According to r2SCAN+D3(BJ), the point defect Mg_Ge in rutile germanium oxide (1 in 8) (remark: doubtful: the moment doesn't fit the electron count, so bands are partly filled on this k-mesh) has a net spin magnetisation per cell of 1.658 μB and a largest atomic spin magnetic moment of 0.202 μB.

At the r2SCAN-L level, orthorhombic Ag2 Ca1 Ge1 S4 (space group I222, orthorhombic) shows a hole effective mass (harmonic mean over directions) of 0.457 mₑ.

At the DFT-HSE06 level, the point defect Sr_K (site 1 of 2) in rhombohedral Br6 K3 La1 (space group R-3, rhombohedral) (1 in 12) (remark: doubtful) shows a net spin magnetisation per cell of 1 μB.

At the DFT-HSE06 level, the point defect v_Ag⁰ (site 1 of 4) in tetragonal Ag9 Bi1 In2 (space group P4/mmm, tetragonal) (24-atom cell) shows a DOS within ~0.4 eV of EF of 0.283 states/eV per atom.